monoclinic CuCa2F8 (C2/m), (010) surface plane, 2 F termination above Ca2CuF4, from the bulk band edges by HSE06 hybrid DFT -> ionization energy 9.94 eV
monoclinic MnOF2 (P21/c), (100) surface plane, O termination above O, from the bulk band edges by HSE06 hybrid DFT -> ionization energy 6.82 eV
monoclinic Ta3O6N (Cm), (010) surface plane, Ta3O6N termination above Ta3O6N, from the bulk band edges by HSE06 hybrid DFT -> ionization energy 7.60 eV
cubic Co3S4 (Fd-3m), (100) surface plane, 2 S termination above 2 Co, from the bulk band edges by r2SCAN meta-GGA -> ionization energy 5.94 eV
LaCuS2 (P21/c), (011) surface, ending in Cu over S, from the bulk band edges by HSE06 hybrid DFT -> ionization energy 5.31 eV
ordered inverse spinel SnMg2O4 (P4122), (100) surface plane, Mg (out of Mg2O2) termination above 2 O, from the bulk band edges by r2SCAN meta-GGA -> ionization energy 6.20 eV
monoclinic NiNdB5O10 (P21/c), (10-2) surface plane, O termination above Nd, from the bulk band edges by r2SCAN+U (remark: 4f levels left out) -> ionization energy 6.04 eV
Cu2MgSiSeS3 (Cm), (11-2) surface, ending in Se over Si, from the bulk band edges by r2SCAN meta-GGA -> ionization energy 5.50 eV
hexagonal TiAlLa3S7 (P63), (10-11) surface plane, half a plane of S termination above La, from the bulk band edges by r2SCAN meta-GGA -> ionization energy 3.62 eV
tetragonal ZnCdGe2P4 (I-4), (001) surface plane, half a plane of P termination above CdGe, from the bulk band edges by HSE06 hybrid DFT -> ionization energy 5.78 eV
CuAu-ordered AlGaAs2 (P-4m2), (112) surface plane, AlGaAs2 termination above AlGaAs2, from the bulk band edges by r2SCAN meta-GGA -> ionization energy 5.38 eV
monoclinic RhZnF5 (C2/c), (110) surface plane, Zn termination above F, from the bulk band edges by r2SCAN meta-GGA -> ionization energy 7.76 eV